Computed values

hybrid DFT (HSE06) predicts that an O atom (bonded to 2 Al at 1.77 to 1.88 Å and 1 Ga at 1.85 Å; 4.7 Å from the defect's centre; 0.5 Å into the amorphous Al2O3 from the interface) at an O vacancy (charge 0; 1.4 Å into the amorphous InGaZn4O7 from the interface) in a stack of amorphous Al2O3 on amorphous InGaZn4O7 (remark: one small model of the interface) has an O IAO charge (ground state) of -0.85 e.
hybrid DFT (HSE06) predicts that an O atom (bonded to 1 H at 0.98 Å and 1 Si at 1.66 Å with an angle of 115°; bonded to the added H; 0.4 Å into the amorphous InGaZnO4 from the interface) at an O vacancy with added 2 H (charge +4; 0.2 Å into the amorphous SiO2 from the interface) in a stack of atomistic model 2 of the all-amorphous SiO2-on-InGaZnO4 stack (remark: one small model of the interface; atoms move off their sites; the passivant doesn't stay bonded at the defect) has an O IAO charge (ground state) of -0.80 e.
hybrid DFT (HSE06) predicts that an O atom (bonded to 1 H at 0.97 Å and 2 Hf at 2.00 to 2.30 Å; bonded to the added H; 0.2 Å into the monoclinic HfO2 from the interface) at interstitial H (charge +1; 0.5 Å into the amorphous SiO2 from the interface) in a stack of monoclinic HfO2(001) film on an amorphous SiO2 substrate (remark: one small model of the interface) has an O IAO charge (ground state) of -0.73 e.
hybrid DFT (HSE06) gives an O atom (bonded to 2 Si at 1.62 to 1.65 Å with an angle of 122°; 2.3 Å from the defect's centre; 3.0 Å into the amorphous SiO2 from the interface at the Si face (0001) of 4H-SiC) at a Si dangling bond (backed by three O) with added Cl (charge 0; 5.0 Å into the amorphous SiO2 from the interface at the Si face (0001) of 4H-SiC) in a stack of SiO2 on 4H-SiC(0001) and (000-1) (remark: one small model of the interface) an O IAO charge (ground state) of -0.91 e.
HSE06 on HSE06+D3(BJ) geometries predicts that an O atom (bonded to 1 H at 1.38 Å and 1 Si at 1.55 Å with an angle of 134°; 0.0 Å from the defect's centre; 1.5 Å into the amorphous SiO2 from the interface) at an O dangling bond (backed by one Si) (charge -1; 1.5 Å into the amorphous SiO2 from the interface) in a stack of a-SiO2/ML-MoS2 (remark: one small model of the interface) has an O IAO charge (ground state) of -0.98 e.